compound; system; method; remark; adsorbate formation energy averaged over the layer, 0.8 nm⁻², with the chemical potential set by N₂(g) [eV]
atomic N overlayer on Al/Cu-terminated η2-CuAl(001) (b < c < a setting); 1.23 nm² cell; rev-vdW-DF2; not checked against measurements; -0.45